Simulation summary

Task: estimate the r2SCAN meta-GGA result for diffusion of the interstitial N along the coincidence interface of RhAl(110) with O-terminated α-quartz SiO2(0001) (matched at 10:6 surface cells, rotated by 0°, SiO2 strained by 0.9% and -1.1%) (remark: this method missed its lab check; an idealized interface; metastable, as the host can rebuild around the defect).
Answer: migration energy barrier in the [001] direction 2.22 eV, migration energy barrier in the [1-10] direction 2.17 eV, lowest activation energy for migration along the boundary minus that in the bulk 1.94 eV and migration barrier in the easiest direction minus the bulk's, plus the segregation energy -1.29 eV

Q: What does ωB97M-V//r²SCAN+rVV10 give for the etch reaction AlF3(s) + 3 CH3COOH(g) → Al(CH3COO)3(g) + 3 HF(g) of AlF3 (bulk) [R-3c] (remark: only r2SCAN+rVV10 has a lab check's verdict)?
A: The overall reaction energy per removed atom is 2.83 eV.

Task: estimate the LAK on r²SCAN geometries result for an O atom (bonded to 1 In, 1 Ga and 2 Zn; 3.76 Å from the defect) at an O vacancy (charge +2; the missing O was bonded to 1 In and 2 Ga; nearest metals Ga at 2.4 Å, In at 2.5 Å, Ga at 3.4 Å, In at 3.4 Å and Ga at 3.4 Å) in amorphous In-Ga-Zn oxide (In:Ga:Zn = 2:3:1) (remark: such values missed their lab check; a learned potential made the glass; includes a lasting rearrangement of the glass; the sign means little, as η is near 1).
Answer: oxygen-17 quadrupolar coupling C_Q 2.80 MHz

Task: estimate the TASK result for near-interface V_S, amorphous HfO2 on 1L MoS2 (depth 1.5 Å in the MoS2 monolayer from interface 1, 3 Mo neighbours) (remark: one site in one model; the same calculation in HSE06 missed its lab check).
Answer: Fermi level at the +1/0 charge-state crossover, relative to the monolayer MoS2 VBM 0.19 eV

Q: What does HSE06 hybrid DFT give for interstitial W in monoclinic HfO2 [P21/c] (net spin 0 μB at charge +4 and 1 μB at charge +3) (remark: the spin is unsure; a lower electronic state was found; an unsure charge correction; the host also self-traps holes; such values missed their lab check)?
A: The emission bandwidth at 0 K for hole capture by a center of charge +3 is 0.50 eV.

Q: What does DFT (PBEsol) give for the band of the bend of CH bonded to two C and W (mixed with the C-C stretch of CH bonded to two C and W; the 7th highest in wavenumber of 7 such; 3 modes per cell) at the reacting site after the step aniline → NHPh* + H* (aniline dissociates at a bond to H) on bare W(110) (1.1 nm² cell) (remark: not checked against measurements; the product may have lower forms)?
A: The IR intensity per cell with the field normal to the surface is 4.9 km/mol.

Task: estimate the PBE0-D3(BJ)/SMD//B3LYP-D4 result for H3PO4-mediated Si–N bond breaking with H3O⁺ participation in the Si(NHSiH3)(NH2)2-NHSiH3 cluster model of SiN_x in aqueous media (associative route in 1 M pre-associated etchant with 3 extra explicit solvent waters) (remark: this method missed its lab check).
Answer: ΔG(INT3, adduct) vs. separated reactants at 25 °C -63.1 kJ mol⁻¹, ΔG‡ of TS4 (Si–N bond scission) measured from the separated reactants at 25 °C -44.3 kJ mol⁻¹ and free energy of the product complex with respect to the isolated reactants at 25 °C -120.1 kJ mol⁻¹

Q: What does RPBE//rev-vdW-DF2 give for the reaction Rh(acac)(cod)* → Rh(CH3C(O)CHC(CH2)O)(cod)* + H* on Rh(111) precovered with 5.7 CO per nm² (1.57 nm² cell, acac: acetylacetonate, cod: 1,5-cyclooctadiene) (remark: any barrier to entering the layer is left out)?
A: The apparent activation energy relative to the gas-phase reactant is 1.84 eV.